Simulation summary

hybrid DFT (HSE06) run on magnesium selenide (MgSe) (P4₂/mnm, tetragonal), P on the Se site (P_{Se}), 1 of 16 replaced finished: lattice constant a = 7.165 Å, lattice constant c = 4.280 Å, mean distance from the doped site to its 4 nearest neighbours = 2.581 Å, change in volume per atom = -0.256 %
DFT (r2SCAN) run on CaRhZn (C2/m, monoclinic), Ag on the Zn site (Ag_{Zn}), 1 of 12 replaced finished: lattice constant a = 9.187 Å, lattice constant b = 5.284 Å, lattice constant c = 5.656 Å, mean distance from the doped site to its 6 nearest neighbours = 2.730 Å, change in volume per atom = 0.639 %
HSEsol run on Zr₂IrPtSi₂ (010) (Pmn2₁, orthorhombic), t_film = 13.1 Å finished: theoretical band gap = 0.00 eV
GFN1-xTB (tight binding) run on NbWMoS6 (P3m1) (remark: doubtful: it relaxed to a cell whose proportions differ from the given one's by over 8%) finished: density of states within about 0.4 eV of the Fermi level = 0.339 states/eV per atom
DFT (PBEsol) run on YSc₂In₂N₅ (110) (I4/mmm, tetragonal), t_film = 7.0 Å finished: electron affinity = 3.51 eV
hybrid DFT (HSE06) run on MgLaGa₂Al (I-4m2, tetragonal), neutral Mg on the Ga site (Mg_{Ga}), 25-atom host supercell, chemical potentials taken from the elemental phases (remark: doubtful: it includes the strain energy of another functional's geometry) finished: formation energy = 1.03 eV
r2SCAN+SOC run on rhombohedral samarium oxyfluoride (0001), t_film = 6.4 Å finished: theoretical band gap = 0.00 eV
DFT (PBEsol) run on Sc₂Pt₉Zn (P4/mmm, tetragonal), neutral H interstitial (Hᵢ), 24-atom host supercell, chemical potentials taken from the elemental phases finished: formation energy = 0.19 eV
DFT (r2SCAN) run on Mg₄Sc₅Rh (P4/mmm, tetragonal) finished: lattice constant a = 3.276 Å, lattice constant c = 20.60 Å, density = 3.192 g/cm³, mean distance to the nearest neighbour = 3.050 Å, shortest distance between two atoms = 2.780 Å
PBEsol+SOC run on rhombohedral lanthanum aluminate (R-3c, rhombohedral), Re on the Al site (Re_{Al}), 1 of 8 replaced (remark: doubtful: the moment doesn't fit the electron count, so bands are partly filled on this k-mesh) finished: net spin moment of the cell = 1.888 μB, largest spin moment on one atom = 1.402 μB, largest orbital moment on one atom, in size = 0.096 μB
DFT-LDA run on Ti4Co (I4/m), (100) surface, 3.5 Å film (remark: doubtful: it includes the strain energy of another functional's geometry) finished: surface energy = 2.41 J/m²
PET-MAD-S 1.6 (machine-learned potential) run on In₄Ga₄SeSTe₆ (Pm, monoclinic) finished: formation energy = -0.34 eV per atom